DFT results

DFT (PBE) gives Cs2BaPbCl6 (P4/mmm) (at 6 GPa) a reciprocal of the direction-averaged inverse hole effective mass of 0.249 m_e.
DFT (PBE) predicts that rhombohedral AlGaZnO<sub>4</sub> (aluminum gallium zinc oxide) (R3m, rhombohedral) (+3% strain along the [11-20] axis, no transverse cell relaxation) (remark: doubtful) has a reciprocal of the direction-averaged inverse hole effective mass of 1.202 m_e.
DFT (PBEsol) gives Sn3PO4F3 (R3) (+1% biaxial strain in the (0001) plane) (remark: doubtful) a reciprocal of the direction-averaged inverse hole effective mass of 4.830 m_e.
r2SCAN meta-GGA predicts that monoclinic ordered In<sub>0.5</sub>Al<sub>0.5</sub>N (Cm, monoclinic) has a reciprocal of the direction-averaged inverse hole effective mass of 1.392 m_e.
PBE+D3(BJ) gives tetragonal SnZnO<sub>2</sub> (tin zinc oxide) (P4/nmm, tetragonal) a reciprocal of the direction-averaged inverse hole effective mass of 0.649 m_e.
PW91 gives trigonal Cu<sub>2</sub>InGaO<sub>4</sub> (copper indium gallium oxide) (P-3m1, trigonal) (remark: doubtful) a reciprocal of the direction-averaged inverse hole effective mass of 2.967 m_e.
MS2 gives 1T-SSeSn (+1.5% (0001) biaxial strain) (remark: doubtful) a reciprocal of the direction-averaged inverse hole effective mass of 0.622 m_e.
DFT (PBE) predicts that orthorhombic GeO<sub>6</sub>Si<sub>2</sub> (C222, orthorhombic) (remark: doubtful) has a reciprocal of the direction-averaged inverse hole effective mass of 2.853 m_e.
DFT (PBEsol) gives SiGe3C4 (P-43m) (+2% uniaxial strain along [001]) a reciprocal of the direction-averaged inverse hole effective mass of 0.471 m_e, an elastic strain energy of 3.920 meV per atom and a tension-positive uniaxial stress of 5.724 GPa.
DFT (PBEsol) gives rhombohedral ordered Sc<sub>0.5</sub>In<sub>0.5</sub>N (R-3m, rhombohedral) a reciprocal of the direction-averaged inverse hole effective mass of 0.403 m_e, a Hill-averaged shear modulus G<sub>H</sub> of 110.1 GPa, an E<sub>Hill</sub> of 278.3 GPa, an elastic tensor component C<sub>11</sub> of 384.5 GPa and an elastic tensor component C<sub>12</sub> of 114.2 GPa.
PBE+D3(BJ) predicts that tetragonal F<sub>4</sub>H<sub>4</sub>InN (I4/mcm, tetragonal) has a reciprocal of the direction-averaged inverse hole effective mass of 1.540 m_e.
DFT (PBEsol) gives 27R-CSi (+2% (0001) biaxial strain) a reciprocal of the direction-averaged inverse hole effective mass of 0.519 m_e, an elastic strain energy of 14.66 meV per atom and a mean in-plane stress σ<sub>∥</sub> (positive = tensile) of 10.99 GPa. Experiment gives unstrained CSi (4H, P63mc) a hole mass of 1 m_e (300 K).
DFT (PBE) predicts that trigonal YGaN<sub>2</sub> (yttrium gallium nitride) (P-3m1, trigonal) has a reciprocal of the direction-averaged inverse hole effective mass of 0.442 m_e.
GLLB-SC predicts that InGa3P2As2 (Pmm2) (+1% biaxial strain in the (001) plane, other dimensions held) has a reciprocal of the direction-averaged inverse hole effective mass of 0.154 m_e.
PBE+D3(BJ) gives tetragonal BiClO (P4/nmm, tetragonal) a reciprocal of the direction-averaged inverse hole effective mass of 1.161 m_e.
DFT-LDA predicts that cubic AlLaO<sub>6</sub>PbZr (F-43m, cubic) has a reciprocal of the direction-averaged inverse hole effective mass of 0.823 m_e.
DFT (PBE) predicts that Pb2SSe (Imma) has a reciprocal of the direction-averaged inverse hole effective mass of 0.128 m_e and an energy difference ΔE with respect to the Pmm2 ordered configuration of -3.073 meV per atom.
DFT (PBEsol) gives GaAlSb2 (F-43m) (remark: doubtful: the gap is so narrow that the bands may be inverted) a reciprocal of the direction-averaged inverse hole effective mass of 0.065 m_e.
DFT-LDA gives orthorhombic InSc<sub>2</sub>N<sub>3</sub> (indium scandium nitride) (Cmcm, orthorhombic) a reciprocal of the direction-averaged inverse hole effective mass of 0.428 m_e.
DFT (PBEsol) gives tetragonal CaGaNbO<sub>6</sub>Sr (I-4, tetragonal) (remark: doubtful) a reciprocal of the direction-averaged inverse hole effective mass of 2.020 m_e.
revPBE+D3(BJ) gives orthorhombic ordered AlP<sub>0.8</sub>Sb<sub>0.2</sub> (Imm2, orthorhombic) a reciprocal of the direction-averaged inverse hole effective mass of 0.354 m_e.
DFT (PBEsol) predicts that GeSiO4 (P21/c) (+1.5% uniaxial strain along [001]) has a reciprocal of the direction-averaged inverse hole effective mass of 1.297 m_e, an elastic strain energy of 1.797 meV per atom and a tension-positive uniaxial stress of 4.768 GPa.
DFT-LDA predicts that PbSnO2 (Pma2) (+2% biaxial strain in the (001) plane, other dimensions held) has a reciprocal of the direction-averaged inverse hole effective mass of 1.221 m_e, an elastic strain energy of 5.501 meV per atom and a mean in-plane stress σ<sub>∥</sub> (positive = tensile) of 2.344 GPa.
RPBE gives monoclinic La<sub>4</sub>Y<sub>2</sub>O<sub>9</sub> (lanthanum yttrium oxide) (C2/m, monoclinic) (-2.25% (100) biaxial strain, out-of-plane dimension fixed) a reciprocal of the direction-averaged inverse hole effective mass of 1.624 m_e.